{"formula": "amorphous InGaZnO4 of low density (5.53 g/cm³)", "case": "O atom (bonded to 1 In and 2 Ga; 2.55 Å from the defect) at an O vacancy (charge +2; the missing O was bonded to 2 Ga and 3 Zn; nearest metals Zn at 2.1 Å, Ga at 2.2 Å, Zn at 2.4 Å, Zn at 2.4 Å and Ga at 2.8 Å)", "xc": "r2SCAN", "remark": "such values missed their lab check; a learned potential made the glass; includes a lasting rearrangement of the glass", "¹⁷O quadrupolar coupling constant C_Q [MHz]": 4.98, "quadrupole asymmetry parameter η": 0.84}
{"formula": "V_Ga decorated with H near the a-HfO2/a-InGa3Zn2O8 interface", "case": "3.0 Å into the amorphous InGa3Zn2O8 from interface 1", "xc": "r2SCAN", "remark": "one site in one model; the defect moves or rebonds away from this site; includes a wider rearrangement of the stack; the passivant doesn't stay bonded at the defect; its depth differs with its charge; not checked against measurements", "binding energy with respect to atomic H (positive = exothermic binding), q = +1 → +1 [eV]": 5.32, "energy gain on capture of a free H atom (positive if bound), Fermi level at the a-InGa3Zn2O8 valence band maximum [eV]": 4.94}
{"formula": "hydroxylated wurtzite ZnO(0001) (5.6 bridging OH/nm²) with 1.8 OH/nm² exchanged for F", "case": "removal of one surface atom as ZnF2(g), 1.08 nm² cell", "xc": "r2SCAN+rVV10", "remark": "not checked against measurements; an upper bound; the polar slab has an unscreened field", "removal energy at the easiest site found, with any ligands taken from the surface [eV]": 4.69}
{"formula": "wurtzite cadmium sulfide", "sg": "P63mc", "case": "Si_S", "xc": "HSE06", "nearest-neighbour Si–S distance, charge state +4 [Å]": 2.30, "off-centre displacement of the Si atom at charge +4 [Å]": 2.00, "nearest-neighbour Si–S distance, charge state +2 [Å]": 2.24, "off-centre displacement of the Si atom at charge +2 [Å]": 1.92, "nearest-neighbour Si–Cd distance, charge state 0 [Å]": 2.55, "off-centre displacement of the Si atom at charge 0 [Å]": 0.06}
{"formula": "CH3C(CH2)2NH2* → CH3C(CH)(CH2)NH2* + H* on the Mo/N-terminated β-Mo2N(001) surface", "xc": "harmonic transition-state theory on RPBE//rev-vdW-DF2", "log10 of the rate constant of the forward reaction in s⁻¹ at 200 °C": 6.5, "log10 of the rate constant of the forward reaction in s⁻¹ at 300 °C": 7.7, "log10 of the rate constant of the forward reaction in s⁻¹ at 400 °C": 8.5, "log10 of the reverse rate constant in s⁻¹ at 300 °C, per site at unit coverages": 7.3}
{"formula": "Ca/F co-substituted anatase TiO2 with 1 Ca on the Ti sublattice and 2 F on the O sublattice per 16 f.u.", "case": "lowest arrangement found, stress-free, space group P-4m2, the ideal anatase cell's axes a ≤ b", "xc": "r2SCAN+rVV10", "remark": "this method missed its lab check", "frequency of the soft mode polarized along a [cm^-1]": 251, "soft-mode frequency along the b axis [cm^-1]": 251, "frequency of the soft mode polarized along c [cm^-1]": 317, "fractional soft-mode contribution to ε_ion along a": 0.45, "soft-mode dielectric strength normalised to the sum over all polar phonons (E ∥ b)": 0.45, "soft-mode fraction of the ionic dielectric constant along c": 0.44}
{"formula": "hafnon (hafnium silicate)", "case": "migration of the magnesium interstitial, path: the lowest for long-range travel along one line, charge +2", "xc": "PBEsol", "remark": "not checked against measurements", "migration barrier [eV]": 0.30, "migration volume (positive if pressure raises the barrier) [Å^3]": 1.3, "dE_m/dε for in-plane biaxial strain, (001) plane (ε > 0 in tension) [meV/%]": -52, "slope of the hopping barrier versus tensile strain for uniaxial loading along [100] [meV/%]": -24}
{"formula": "clean Cu(111)", "case": "C atom (bonded to 3 H and N) of intact adsorbed MeNHNH2, coverage 1.14 per nm²", "xc": "RPBE ΔSCF on r2SCAN+rVV10 geometries", "remark": "not checked against measurements; the hole is probably overscreened in this small cell", "core-level C 1s binding-energy shift (relative to C bonded to 3 H and N in gaseous MeNHNH2, after adding the adsorbate-free surface's work function) [eV]": -0.39}
{"formula": "fragmentation of gaseous BF(OH)2 into BF(OH) and OH⁻ upon electron capture", "xc": "CCSD(T)//ωB97X-D3(BJ)", "remark": "not checked against measurements", "thermochemical reaction threshold ΔE(0 K) [eV]": 4.57}
{"formula": "rhombohedral indium monoselenide", "case": "Sn_Se, on the 3a site with 3 In neighbours at a mean 2.65 Å", "xc": "HSE06", "0–0 transition energy for hole capture starting from charge state -1 [eV]": 0.75, "lattice reorganization energy λ (h⁺ capture, initial q = -1) [eV]": 0.21, "avg. phonon energy (h⁺ capture at q = -1) [meV]": 12, "lower bound on the electron–phonon coupling strength (Huang–Rhys S) for hole capture at defect charge -1": 17.4, "crossing-point barrier for nonradiative multiphonon hole capture by the center in charge state -1 [eV]": 0.36, "luminescence band maximum for radiative capture of a hole by the defect with charge -1 [eV]": 0.54}
{"formula": "clean NiSi(010) slab (Miller indices referred to the Pnma cell with b shortest)", "case": "surface Ni atom (bonded to 6 Si, and to Si of the adsorbate; 1.3 Å below the adsorbate-free surface's top heavy atom) beside reacted SiH2 (split into SiH (on Ni and Si) and H (on Ni)), coverage 0.89 per nm²", "xc": "RPBE ΔSCF on r2SCAN+rVV10 geometries", "remark": "its lab check passed, but had no case like this; the thin slab distorts; the surface is metastable, as it has a lower form; other products may be lower", "XPS chemical shift of Ni 2p3/2 from the substrate component [eV]": -0.32}
{"formula": "silicon", "case": "C_i–N_Si pair, in its lowest form at each charge", "xc": "r2SCAN", "(1+/0) level relative to the valence band maximum [eV]": 0.15, "rate of change with pressure of ET − EV for the (+1/0) level [meV/GPa]": -13, "pressure coefficient of EC − ε(+1/0) [meV/GPa]": -4}